Computed values

- Mg2Ru5B4 (Pbam), neutral B vacancy, site 4g at 0.04 0.59 0, B-rich: DFT (r2SCAN) E_form 2.17 eV
- Ga2Ir (Cmcm), neutral vacant Ir site (Vac_{Ir}), site 4c at 0 0.15 0.25, Ir-rich: DFT (r2SCAN) E_form 2.18 eV
- Co3ZrB2 (R-3m), neutral vacant Co site (Vac_{Co}), site 18h at 0.17 0.83 0.53, Co-rich: DFT (r2SCAN) E_form 2.22 eV
- Mg4P6N12S (I-43m), neutral vacant Mg site (Vac_{Mg}), Mg-rich: DFT (r2SCAN) E_form 8.08 eV
- rutile MgF2, neutral vacant Mg site (Vac_{Mg}), Mg-rich: DFT (r2SCAN) E_form 14.41 eV
- Fe4YGe2 (P42/mnm), neutral vacant Fe site (Vac_{Fe}), Fe-rich: DFT (r2SCAN) E_form 1.24 eV
- C-type Lu2O3, neutral vacant O site (Vac_{O}), O-rich: DFT (r2SCAN) E_form 7.00 eV
- CdZnSe2 (P-4m2), neutral Zn vacancy, Zn-rich: r2SCAN+rVV10 E_form 3.69 eV
- L12 Cu3Pd (Pm-3m), neutral vacant Pd site (Vac_{Pd}), Pd-rich: DFT (r2SCAN) E_form 1.84 eV
- Pr3WO9B (P63), neutral vacant Pr site (Vac_{Pr}), Pr-rich: DFT (r2SCAN) E_form 13.12 eV
- Nb8Cu2O21 (C2/m), neutral vacant O site (Vac_{O}), site 8j at 0.23 0.32 0.89, O-rich: DFT (r2SCAN) E_form 4.43 eV
- β-InSe, neutral vacant Se site (Vac_{Se}), Se-rich: r2SCAN+rVV10 E_form 2.64 eV